First-principles data

BiCuCr2O8 [#119] was studied in DFT-HSE06, where its calculated energy band gap equals 1.39 eV.
Within DFT-r2SCAN, Ca2Ir2Ge [#15] is found to have an elastic constant C11 of 190 GPa, an elastic constant C12 of 76.4 GPa, an elastic constant C13 of 96.7 GPa, an elastic constant C22 of 119 GPa, an elastic constant C23 of 62.8 GPa and an elastic constant C33 of 163 GPa.
Na3CeCl7 [#8] was studied in DFT-HSE06, where its calculated direct gap Eg^dir equals 2.21 eV, its calculated E_gap with SO coupling equals 2.04 eV and its calculated smallest direct gap including spin–orbit coupling (SOC) equals 2.04 eV.
Sr3YSn12 [P4/mmm] was studied in DFT-r2SCAN, where its average atomic basin volume of strontium from Bader analysis equals 18.7 Å3, its average atomic basin volume of yttrium from Bader analysis equals 17.5 Å3 and its average atomic basin volume of tin from Bader analysis equals 30.9 Å3.
Rb2Mg2BiAs [P4mm] was studied in r2SCAN+rVV10 shifted to the HSE06 gap, where its n(0) equals 2.75, its optical permittivity ε_opt equals 7.54, its refractive index n (λ = 589 nm) equals 3.19, its long-wavelength refractive-index anisotropy equals 0.085, its Δn(589 nm) equals 0.078 and its absorption threshold for vertical transitions at α = 1 μm⁻¹ equals 1.30 eV.
Na3Sr2SbO6 [#12] was studied in r2SCAN shifted to the HSE06 gap, where its absorption threshold for vertical transitions at α = 1 μm⁻¹ equals 4.44 eV, its calculated energy difference ΔE (absorption onset minus band gap) equals 0.41 eV, its absorption threshold for vertical transitions at α = 10 μm⁻¹ equals 5.04 eV, its direct absorption coefficient at 589 nm equals 0.00 per μm and its ideal PCE at 0.5 μm absorber thickness (direct transitions only) equals 0.0 %.
GaPaF6 [Fm-3m] was studied in DFT-r2SCAN, where its mean net atomic charge of Ga from Bader analysis equals 0.98 e, its mean net atomic charge of Pa from Bader analysis equals 3.27 e and its mean net atomic charge of F from Bader analysis equals -0.71 e.
Within r2SCAN+U shifted to the HSE06 gap, Co3Se4O10Cl2 [#12] is found to have a refractive index n for 589 nm light polarised at 28° to the c axis of 1.84, a refractive index for 589 nm light polarised parallel to the b-axis of 2.01 and a n(589 nm) at 45° from the a axis of 2.05.